compound; symmetry; case; functional; result
ordered Sn₀.₂₅Ge₀.₅Si₀.₂₅O₂; Cmmm; -; MACE-MPA-0 (machine-learned potential); "shear modulus (Hill average) 129.3 GPa; Young's modulus (Hill average) 322.2 GPa; Poisson's ratio (Hill average) 0.246; longitudinal speed of sound in a polycrystal 8.106 km/s; transverse speed of sound in a polycrystal 4.703 km/s; elastic Debye temperature 722.5 K"
ramsdellite-type TiO₂; -; +1% (100) biaxial strain; DFT (r2SCAN); "energy relative to the unstrained cell 1.740 meV/atom; mean in-plane stress, positive in tension 2.418 GPa"
BaSr2Ti3O9; P-3m1; +2.4% uniaxial strain along [11-20]; hybrid DFT (HSE06); computed band gap 3.2 eV
TlAuS₂; Cmcm; -; hybrid DFT (HSE06); formation energy -0.2 eV per atom